DFT results

Q: What does hybrid DFT (HSE06) give for Cs4CaF6 (R-3m)?
A: The calculated minimum direct energy gap is 6.67 eV.

Q: What does hybrid DFT (HSE06) give for LiBiPd2O4 (P4/nmm)?
A: The calculated minimum direct energy gap is 2.19 eV.

Task: estimate the hybrid DFT (HSE06) result for InPbPSe (P3m1).
Answer: calculated minimum direct energy gap 0.95 eV

Q: What does hybrid DFT (HSE06) give for Cs3CuGe4 (Cmcm)?
A: The calculated minimum direct energy gap is 0.61 eV.

Q: What does hybrid DFT (HSE06) give for LiMgBN2 (I-4m2)?
A: The calculated minimum direct energy gap is 4.69 eV.

Q: What does hybrid DFT (HSE06) give for SrBi2O6 (P-31m)?
A: The calculated minimum direct energy gap is 2.91 eV.

Q: What does HSE06+D3 give for Bi4GeTe6S (P-3m1)?
A: The calculated minimum direct energy gap is 0.61 eV, the ρ is 7.89 g/cc and the energy above the lowest-energy combination of other phases is 16 meV/atom.

Task: estimate the hybrid DFT (HSE06) result for Li4Cu2SbAs (I-42d).
Answer: calculated minimum direct energy gap 1.20 eV and bandgap calculated with spin–orbit coupling (SOC) 0.99 eV

Task: estimate the r²SCAN+rVV10 result for BaAuSF (Cmme).
Answer: calculated minimum direct energy gap 1.89 eV

Q: What does hybrid DFT (HSE06) give for Al2SeS2 (Cc)?
A: The calculated minimum direct energy gap is 3.21 eV.

Q: What does DFT (r2SCAN) give for calcium niobium oxynitride (CaNbO2N) (I4cm)?
A: The calculated minimum direct energy gap is 1.89 eV.

Task: estimate the hybrid DFT (HSE06) result for Sr3CaNb2O9 (P-3c1).
Answer: calculated minimum direct energy gap 4.80 eV

Task: estimate the hybrid DFT (HSE06) result for KAg3Se2 (C2/m).
Answer: calculated minimum direct energy gap 0.85 eV

Q: What does hybrid DFT (HSE06) give for RaSrAs2 (P-62m)?
A: The calculated minimum direct energy gap is 0.99 eV.

Q: What does hybrid DFT (HSE06) give for Na2AuSb (Cmcm)?
A: The calculated minimum direct energy gap is 0.72 eV.

Q: What does hybrid DFT (HSE06) give for Na2AgSb (Cmcm)?
A: The calculated minimum direct energy gap is 1.15 eV.

Q: What does hybrid DFT (HSE06) give for Tl2CdAs2Te5 (R3m)?
A: The calculated minimum direct energy gap is 0.88 eV.

Measurements on Bi2Se3 (tetradymite, R-3m) find a band gap of 0.27 eV (298 K).
Task: estimate the hybrid DFT (HSE06) result for orthorhombic bismuth selenide.
Answer: calculated minimum direct energy gap 1.54 eV

Task: estimate the hybrid DFT (HSE06) result for SbNF8 (Cm).
Answer: calculated minimum direct energy gap 4.75 eV

Task: estimate the hybrid DFT (HSE06) result for orthorhombic lanthanum yttrium oxide.
Answer: calculated minimum direct energy gap 6.33 eV

Q: What does hybrid DFT (HSE06) give for LiRaBr3 (I4/mcm)?
A: The calculated minimum direct energy gap is 4.92 eV.

Q: What does hybrid DFT (HSE06) give for K2TeI2Cl4 (C2/m)?
A: The calculated minimum direct energy gap is 2.83 eV.

Task: estimate the DFT (r2SCAN) result for GeB5O7F3 (Cmc21).
Answer: calculated minimum direct energy gap 5.96 eV

Task: estimate the hybrid DFT (HSE06) result for NaSc(SO4)2 (C2/m).
Answer: calculated minimum direct energy gap 6.18 eV